CH3CH2O adsorbed on the Mo(110) surface precovered with 5.3 × 10^14 Br atoms/cm², 1.12 nm² cell by rev-vdW-DF2 (remark: the layer rearranges into a higher form than its reference, and a lower one may exist) → shortest bond from adsorbate O to surface Mo 2.08 Å, C-H bond length within the adsorbate 1.10 Å, C-C bond length within the adsorbate 1.51 Å, C-O bond length within the adsorbate 1.46 Å